Simulation summary

We ran B3LYP-D4/C-PCM with no outer waters on aqueous-phase [AuI2]− (linear complex, total spin 0) and found that its bond distance R(Au–I) is 2.627 Å.
When aqueous [AuI(H2O)] (linear, singlet) is calculated with B3LYP-D4/C-PCM with no outer waters, the bond distance R(Au–I) is 2.568 Å and the Au–Ow bond distance is 2.159 Å.